Simulation summary

Task: estimate the HSE06 result for a film with its surfaces parallel to the (110) planes of AlIr2Zn (roughly 13 Å in thickness, outermost Ir sites occupied by Sc).
Answer: vacuum work function 2.83 eV

Q: What does PBEsol give for a neutral magnesium-on-silicon antisite defect in cubic Mg2Si (#225) (supercell size: 48 atoms, chemical potential limit: Si-rich)?
A: The E_form is 3.03 eV.

Q: What does SOGGA give for a neutral Ni-on-Co antisite in Ti2CoNi2Si4 (P3m1) (36-atom cell, from the pure elements)?
A: The E_form is -0.07 eV.

Q: What does r2SCAN+SOC give for tetragonal AlSiY (#109) (remark: doubtful: it includes the strain energy of another functional's geometry)?
A: The E_form is -0.68 eV per atom.

Q: What does r²SCAN give for a neutral F interstitial in MnZn2WO6 (R3) (40-atom cell) (remark: not the ground state)?
A: The M_tot per cell is 19 μ_B and the maximum local spin moment is 4.297 μ_B.

Q: What does PBEsol give for monoclinic Ca6S4SeTe (#5)?
A: The volume is 24.3 Å^3/atom.

Q: What does r²SCAN give for a sulfur atom occupying a chlorine lattice site in monoclinic Cl2H4O2V (#12) (1 in every 10 substituted) (remark: not the ground state)?
A: The M_tot per cell is 14 μ_B and the maximum local spin moment is 2.394 μ_B.

Q: What does HSE12+SOC give for a (101) film of Mg2HfZn3 (about 12 Å thick ({310} on the underlying cubic axes))?
A: The vacuum work function is 4.00 eV.

Q: What does MACE-MPA-0 (machine-learned potential) give for trigonal Cu3Ni2Pt (#156)?
A: The stiffness matrix element C44 is 55.99 GPa, the Poisson's ratio from the Hill-averaged bulk and shear moduli is 0.324, the aggregate compressional wave velocity VP is 4.770 km s⁻¹, the vt (polycrystal) is 2.435 km s⁻¹ and the Debye characteristic temperature from elastic data is 350.4 K.

Q: What does LDA give for NbW5CN5 (Pm)?
A: The density of states within about 0.4 eV of the Fermi energy is 0.415 states/eV per atom.

Task: estimate the r2SCAN+rVV10 result for a hafnium atom occupying a scandium lattice site in tetragonal AsNbSc (#129) (1 in every 8 substituted).
Answer: energy of substitution 0.44 eV

Task: estimate the r²SCAN result for a neutral fluorine monovacancy (site 3 of 6) in a sheet of Bi2F12Zn (cell size N_atoms = 30) (remark: doubtful).
Answer: M_tot per cell 1 μ_B